Simulation summary

The reaction O-H* + Ru(EtCp)2 → O-Ru(EtCp)* + EtCpH (Ru(EtCp)2 = bis(ethylcyclopentadienyl)ruthenium) at a full inhibitor layer of pyridine (bound by pyridine + H* → C5H6N*; 1.4 per nm²), less one molecule per cell, on amorphous TiO2 with 4.1 OH per 100 Å² of surface (lateral cell area 1.46 nm², under 10 Pa of gas) was studied in transition-state theory on r2SCAN+rVV10 (remark: not checked against measurements; one patch of a glass that a learned potential made; with estimated vibrations), where its log10 of the rate coefficient for desorption of the gaseous product in s⁻¹ at 250 °C equals 10.0 and its log10 of the reactive sticking probability at 250 °C equals -13.3.
Within transition-state theory on r2SCAN+rVV10, the reaction C6H9* + H2O → hexyne + OH* at a full inhibitor layer of 3-hexyne (bound by hexyne → C6H9* + ½ H2; 3.4 per nm²) on W (110), bare (lateral cell area 1.48 nm², under 10 Pa of gas) (remark: this method missed its lab check on layers' densities and losses) is found to have a log10 of the rate coefficient for desorption of the gaseous product in s⁻¹ at 250 °C of -13.0 and a log10 of the reactive sticking probability at 250 °C of -19.9.
Within transition-state theory on r2SCAN+rVV10, the reaction [C6H5N]H* + AlEt3 → [C6H5N]AlEt2* + C2H6 (AlEt3 = triethylaluminium) at a full inhibitor layer of aniline (bound by aniline → C6H6N* + ½ H2; 2.6 per nm²) on Mo (110), bare (lateral cell area 1.54 nm², under 10 Pa of gas) (remark: not checked against measurements; with estimated vibrations) is found to have a log10 of the rate coefficient for desorption of the gaseous product in s⁻¹ at 250 °C of 12.1 and a log10 of the reactive sticking probability at 250 °C of -6.5.
The reaction C4H12NSi* + H2O → C4H13NOSi + H* at a full inhibitor layer of bis(dimethylamino)dimethylsilane (bound by SiMe2(NMe2)2 + H* → SiC4H12N* + C2H7N; 0.7 per nm²) on methylated a-SiO2 (SiOCH model) with 2.8 Si-CH3 and 1.4 OH per nm² (lateral cell area 1.45 nm², under 10 Pa of gas) was studied in transition-state theory on r2SCAN+rVV10 (remark: this method missed its lab check on layers' densities and losses; one patch of a glass that a learned potential made; the slab may have a lower form), where its log10 of the rate coefficient for desorption of the gaseous product in s⁻¹ at 250 °C equals 11.1 and its log10 of the reactive sticking probability at 250 °C equals -17.6.
The reaction O-H* + MoO2Cl2 → O-MoO2Cl* + HCl at a full inhibitor layer of bis(dimethylamino)dimethylsilane (bound by SiMe2(NMe2)2 + H* → SiC4H12N* + C2H7N; 1.8 per nm²), less one molecule per cell, on amorphous Al2O3 with 7.2 OH per nm² (1.11 nm² cell, gas at 10 Pa) was studied in transition-state theory on r2SCAN+rVV10 (remark: not checked against measurements; one patch of a glass that a learned potential made; the slab has a lower form; with estimated vibrations), where its log10 of the rate coefficient for desorption of the gaseous product in s⁻¹ at 400 °C equals 12.2 and its log10 of the reactive sticking probability at 400 °C equals -0.1.
Within transition-state theory on r2SCAN+rVV10, the reaction C2H5O* → C2H4 + O* + H* at a full inhibitor layer of ethanol (bound by EtOH + OH* → C2H5O* + H2O; 4.5 per nm²) on hydroxylated monoclinic ZrO2(-111) with 4.5 bridging OH nm⁻² (1.33 nm² supercell) (remark: this method missed its lab check on layers' densities and losses) is found to have a log10 of the rate coefficient for desorption of the gaseous product in s⁻¹ at 250 °C of 12.9.
Within transition-state theory on r2SCAN+rVV10, the reaction [C5H6O2]H* + MoCl5 → [C5H6O2]MoCl4* + HCl at a full inhibitor layer of acetylacetone (enol) (bound by Hacac → C5H7O2* + ½ H2; 2.4 per nm²) on Pt (111), bare (lateral cell area 1.67 nm², under 10 Pa of gas) (remark: not checked against measurements; with estimated vibrations) is found to have a log10 of the rate coefficient for desorption of the gaseous product in s⁻¹ at 400 °C of 12.8 and a log10 of the reactive sticking probability at 400 °C of -3.0.
Within transition-state theory on r2SCAN+rVV10, the reaction C3H9OSi* + H2O → C3H10OSi + OH* at a full inhibitor layer of (dimethylamino)trimethylsilane (bound by SiMe3(NMe2) + H* → SiC3H9* + C2H7N; 3.9 per nm²) on amorphous Ta2O5 with 4.7 OH per 100 Å² of surface (lateral cell area 1.27 nm², under 10 Pa of gas) (remark: this method missed its lab check on layers' densities and losses; one patch of a glass that a learned potential made; the slab has a lower form) is found to have a log10 of the rate coefficient for desorption of the gaseous product in s⁻¹ at 250 °C of 10.6 and a log10 of the reactive sticking probability at 250 °C of -4.6.
The reaction Ru(EtCp)2 → C14H17Ru* + H* (by C-H scission, and then H2O leaves to the gas; Ru(EtCp)2 = bis(ethylcyclopentadienyl)ruthenium) at a full inhibitor layer of acetic acid (bound by AcOH + OH* → C2H3O2* + H2O; 5.6 per nm²), less one molecule per cell, on Cu2O(100) with 5.6×10¹⁴ cm⁻² bridging OH (copper native oxide model) (lateral cell area 1.43 nm², under 10 Pa of gas) was studied in transition-state theory on r2SCAN+rVV10 (remark: not checked against measurements; with estimated vibrations), where its log10 of the rate coefficient for desorption of the gaseous product in s⁻¹ at 250 °C equals 8.5 and its log10 of the reactive sticking probability at 250 °C equals -13.4.
The reaction Si-H* + HfCp2Cl2 → Si-Cl* + HfH(C5H5)2Cl (HfCp2Cl2 = dichlorobis(cyclopentadienyl)hafnium) on Si(100)-2×1:H, with a single H on every dimer atom (lateral cell area 1.18 nm², under 10 Pa of gas) was studied in transition-state theory on optB88-vdW//r2SCAN+rVV10 (remark: not checked against measurements), where its log10 of the rate coefficient for desorption of the gaseous product in s⁻¹ at 250 °C equals 12.6.
Within transition-state theory on rev-vdW-DF2//r2SCAN+rVV10, the reaction O-H* + GeH4 → O-GeH3* + H2 on amorphous Si2N2O with 1.7 NH2, 3.4 OH and 3.4 NH per nm² (1.18 nm² cell, gas at 10 Pa) (remark: not checked against measurements; its edge-sharing tetrahedra may be unusually reactive; one patch of a glass that a learned potential made; the slab has a lower form) is found to have a log10 of the rate coefficient for desorption of the gaseous product in s⁻¹ at 250 °C of 12.2.
Within transition-state theory on r2SCAN+rVV10, the reaction [C4H11O3Si]* + Ru(tmm)(CO)3 → [C4H11O3Si]Ru(tmm)(CO)2* + CO (Ru(tmm)(CO)3 = tricarbonyl(trimethylenemethane)ruthenium) at a full inhibitor layer of butyltrihydroxysilane (bound by Si(nBu)(OH)3 + NH2* → SiC4H11O3* + NH3; 3.4 per nm²) on amorphous Si3N4 with surface densities of 4.3 NH2 and 4.3 NH per nm² (lateral cell area 1.16 nm², under 10 Pa of gas) (remark: not checked against measurements; its edge-sharing tetrahedra may be unusually reactive; one patch of a glass that a learned potential made; the slab has a lower form; with estimated vibrations) is found to have a log10 of the rate coefficient for desorption of the gaseous product in s⁻¹ at 250 °C of 12.8 and a log10 of the reactive sticking probability at 250 °C of -19.9.
Within transition-state theory on r2SCAN+rVV10, the reaction C5H13O3Si* + H2O → C5H14O3Si + OH* at a full inhibitor layer of trimethoxy(propyl)silane (bound by Si(nPr)(OMe)3 + H* → SiC5H13O2* + CH4O; 2.5 per nm²) on amorphous HfO2 with 6.7 OH per 100 Å² of surface (lateral cell area 1.19 nm², under 10 Pa of gas) (remark: this method missed its lab check on layers' densities and losses; one patch of a glass that a learned potential made) is found to have a log10 of the rate coefficient for desorption of the gaseous product in s⁻¹ at 250 °C of 12.4 and a log10 of the reactive sticking probability at 250 °C of -5.8.
Within transition-state theory on HSE06-D3(BJ)//r2SCAN+rVV10, the reaction C3H9Si* + H2 → C3H10Si + H* at a full inhibitor layer of (dimethylamino)trimethylsilane (bound by SiMe3(NMe2) + H* → SiC3H9* + C2H7N; 2.7 per nm²) on amorphous WO3 with 4.1 OH per nm² (a model of tungsten's native oxide) (1.46 nm² cell, gas at 10 Pa) (remark: r2SCAN+rVV10 missed its lab check on layers' densities and losses; one patch of a glass that a learned potential made) is found to have a log10 of the rate coefficient for desorption of the gaseous product in s⁻¹ at 250 °C of 12.7.
Within transition-state theory on r2SCAN+rVV10, the reaction C6H17N2Si* + H2 → SiMe2(NMe2)2 + H* at a full inhibitor layer of bis(dimethylamino)dimethylsilane (bound by SiMe2(NMe2)2 → SiC6H17N2* + ½ H2; 1.9 per nm²) on bare Ru(0001) (1.57 nm² cell, gas at 10 Pa) (remark: this method missed its lab check on layers' densities and losses; the reference surface relaxed to a lower form) is found to have a log10 of the rate coefficient for desorption of the gaseous product in s⁻¹ at 250 °C of 9.2 and a log10 of the reactive sticking probability at 250 °C of -4.6.
The reaction Ge-H* + GeH4 → Ge-GeH3* + H2 on Ge(100)-2×1:H, with a single H on every dimer atom (lateral cell area 1.28 nm², under 10 Pa of gas) was studied in transition-state theory on optB88-vdW//r2SCAN+rVV10 (remark: not checked against measurements; other bonds change too), where its log10 of the rate coefficient for desorption of the gaseous product in s⁻¹ at 250 °C equals 12.1.